First-principles data

Calculations on one Cl2 molecule in amorphous GeS2 with PBE0-D3(BJ) on r²SCAN+rVV10 geometries (remark: not checked against measurements; a learned potential made the glass; for the intact gas, which may also react with the glass; in some cells the gas reacts beyond the saddle, or the barrier is only a lower bound for its path, or one of the path's saddles is unconfirmed, so the barrier may be too low) yield an energy barrier for permeation from the gas phase to the highest saddle point on the most favourable path through the glass, median across 5 simulation cells of 0.52 eV and a diffusion energy barrier ΔE_diff (top of the easiest pathway through the glass, with the lowest-energy site as zero), median value for 5 cells of 1.13 eV.